Calculated properties

Crystal; Symmetry; System; Theory; Remark; Result
Zr4NiZn; I422, tetragonal; -; r²SCAN; -; formation enthalpy -0.22 eV/atom
Ni3InGa2; P6/mmm, hexagonal; -; PBEsol; -; "shear modulus G 72 GPa; Young's modulus E 183 GPa"
Cs2PdBi2; Cmcm, orthorhombic; -; HSE06; -; net magnetic moment μ 0.00 μB per atom
Tl2CdSnTe4; I-42m, tetragonal; -; HSE06; -; calculated band-gap energy 0.76 eV
YRh3; P63/mmc; (11-22) surface; r²SCAN; -; work function Φ 4.02 eV
Si4SeS3; P-1; (1-12) surface; r²SCAN+rVV10; perhaps lowered by a distortion; surface energy per unit area 0.19 J/m2
Ba3SiO5 (tribarium silicate); I4/mcm, tetragonal; -; at 0 K, the Pockels tensor; -; "largest component of the clamped Pockels tensor 0.00 pm/V; clamped n³r/ε in the optimal direction (ε parallel to the applied field) 0.00 pm/V; largest product of refractive index cubed and clamped Pockels coefficient 0.00 pm/V"
CuPt-ordered Ga2AsP; R3m; -; r²SCAN, without spin-orbit coupling, over all directions; -; electron band mass 0.17 m_e
Ca3Ni4Sn4; I-43m; -; r²SCAN, for the best-conducting or the mean polarisation; above a zero of ε1 at 0.44 eV that is too damped to count; lowest plasmon energy (best-conducting or mean polarization) 12.83 eV
(1 0 1)-oriented In2Ga surface; C2/m, monoclinic; -; r²SCAN+rVV10; -; work function Φ 4.02 eV
rhombohedral Lu6MoO12; -; temperature: 300; r²SCAN; -; "largest principal value of the r2SCAN BTE lattice thermal conductivity tensor at room temperature 3.52 W/m-K; average LTC at room temperature excluding isotope scattering, from r2SCAN Boltzmann transport calculations 3.11 W/m-K; τ_4ph⁻¹/τ_tot⁻¹ for heat-carrying modes (r2SCAN-BTE, T = 300 K) 15.0 %; phonon MFP at 50% of cumulative κ_L at room temperature from the Boltzmann transport equation with r2SCAN 36.0 nm; lattice thermal conductivity along the a axis at room temperature from the Boltzmann transport equation with r2SCAN 2.90 W/m-K; r2SCAN lattice thermal conductivity κ_L in the b direction at room temperature from the phonon Boltzmann equation 2.90 W/m-K"
CuMg2InS4; Pmn21, orthorhombic; -; r²SCAN; -; calculated minimum direct band gap 1.53 eV